Computed values

Q: What does r²SCAN+rVV10 give for WF6 adsorbed on α-cristobalite SiO2(101) with 4.9 F per nm² (coverage 0.61 per nm², intact)?
A: The net Bader charge on the adsorbate is -0.01 e and the vacuum level shift on adsorption is -0.10 eV.

Q: What does rev-vdW-DF2 give for Al(acac) adsorbed on Mo(321) (acac: acetylacetonate)?
A: The net Bader charge on the adsorbate is -0.21 e, the work function change on adsorption (one adsorbate per 1.11 nm²) is -0.51 eV and the highest harmonic wavenumber of the adsorbate is 3051 cm-1.

Q: What does rev-vdW-DF2 give for atomic Si adsorbed on Si-terminated C49-TiSi2(021) (axes a < c < b)?
A: The net Bader charge on the adsorbate is 0.03 e, the work function change on adsorption (one adsorbate per 1.36 nm²) is 0.01 eV and the highest harmonic wavenumber of the adsorbate is 340 cm-1.

Q: What does rev-vdW-DF2 give for OSiO adsorbed on Si-terminated MnP-type RhSi(011) (axes b < a < c)?
A: The net Bader charge on the adsorbate is -1.16 e, the work function change on adsorption (one adsorbate per 1.58 nm²) is 0.18 eV and the highest harmonic wavenumber of the adsorbate is 829 cm-1.

Task: estimate the rev-vdW-DF2 result for adsorbed CH$_3$C(CH$_2$)C(CH$_3$)CH$_3$ on Ru(10$\bar{1}$1).
Answer: net Bader charge on the adsorbate -0.34 e, work function change on adsorption (one adsorbate per 0.93 nm²) -1.01 eV and highest harmonic wavenumber of the adsorbate 3027 cm-1

Task: estimate the rev-vdW-DF2 result for adsorbed CHCHCHCO on Rh(211).
Answer: net Bader charge on the adsorbate -0.56 e, work function change on adsorption (one adsorbate per 1.07 nm²) -0.39 eV and highest harmonic wavenumber of the adsorbate 3009 cm-1

Q: What does r²SCAN+rVV10 give for H2O adsorbed on graphite(0001) (non-dissociative adsorption, θ = 0.77 nm⁻²)?
A: The net Bader charge on the adsorbate is -0.01 e and the work function change on adsorption is -0.03 eV.

Q: What does r²SCAN+rVV10 give for CHF$_3$ on hydroxylated monoclinic HfO$_2$($\bar{1}$11) with 2.3 terminal and 2.3 bridging OH per nm² (non-dissociative adsorption, θ = 0.76 nm⁻²)?
A: The net Bader charge on the adsorbate is -0.02 e and the vacuum level shift on adsorption is 0.05 eV.

Task: estimate the rev-vdW-DF2 result for atomic F coadsorbed with 7.3 preadsorbed CO per nm² on Ir(211) (A = 1.09 nm²) (remark: the layer rearranges into a lower form than its reference).
Answer: net Bader charge on the adsorbate -0.57 e, work function change on adsorption 0.15 eV and highest harmonic wavenumber of the adsorbate 502 cm-1

Q: What does rev-vdW-DF2 give for SiHCl$_2$ on Si-terminated CoSi$_2$(111) with 6.3 preadsorbed CH$_2$CHCH$_2$ per nm² (A = 1.12 nm²) (remark: the surface itself rearranges; an adsorbed state may be short-lived; the search may have missed a lower arrangement of the layer)?
A: The net Bader charge on the adsorbate is -0.07 e, the work function change on adsorption is 0.50 eV and the highest harmonic wavenumber of the adsorbate is 2037 cm-1.

Task: estimate the r²SCAN+rVV10 result for CO2 adsorbed on fluorinated monoclinic ZrO2(-111), with 18.0 F per nm² (coverage 0.75 per nm², intact) (remark: the surface is metastable, as it has a lower form).
Answer: net Bader charge on the adsorbate 0.02 e and vacuum level shift on adsorption -0.24 eV

Task: estimate the r²SCAN+rVV10 result for O$_2$ on TiN(111) terminated by a complete O layer in the following N positions, with H on one third of the O (non-dissociative adsorption, θ = 1.08 nm⁻²) (remark: an idealized termination; at best metastable, as a reacted form is lower in r2SCAN+rVV10; a bond of the surface opens).
Answer: net Bader charge on the adsorbate -1.04 e, work function change on adsorption 1.16 eV and magnitude of the adsorbate's Hirshfeld spin moment 0.00 μB

Q: What does r²SCAN+rVV10 give for F/monolayer MoS$_2$ (freestanding) (coverage of 0.72 nm⁻²)?
A: The net Bader charge on the adsorbate is -0.53 e, the vacuum level shift on adsorption is 0.27 eV and the magnitude of the adsorbate's Hirshfeld spin moment is 0.27 μB.

Q: What does rev-vdW-DF2 give for MoO$_2$(NH$_3$) on Mo/N-terminated β-Mo$_2$N(001)?
A: The net Bader charge on the adsorbate is -0.82 e, the work function change on adsorption (one adsorbate per 1.08 nm²) is -0.82 eV and the highest harmonic wavenumber of the adsorbate is 3480 cm-1.

Task: estimate the rev-vdW-DF2 result for SiH$_2$Br surface species on a TaSi$_2$(10$\bar{1}$2) slab with silicon termination.
Answer: net Bader charge on the adsorbate -0.60 e, work function change on adsorption (one adsorbate per 1.53 nm²) 0.08 eV and highest harmonic wavenumber of the adsorbate 1523 cm-1

Q: What does r²SCAN+rVV10 give for GaF$_3$(ads) on clean Cu(111) (non-dissociative adsorption, θ = 1.14 nm⁻²)?
A: The net Bader charge on the adsorbate is -0.62 e and the work function change on adsorption is 1.30 eV.